## In3CrO6 [R3, No. 146]
r2SCAN+U results
electron effective mass: 0.28 m_0

## Na3BiO4 [P2/c, No. 13]
Boltzmann equation in r2SCAN results
average lattice thermal conductivity at 300 K from the Boltzmann transport equation with r2SCAN: 2.91 W m⁻¹ K⁻¹
κ_ph anisotropy ratio (max/min, 300 K, r2SCAN-BTE): 1.43
300 K lattice thermal conductivity (LTC) in the lowest-κ direction from r2SCAN Boltzmann transport calculations: 2.39 W m⁻¹ K⁻¹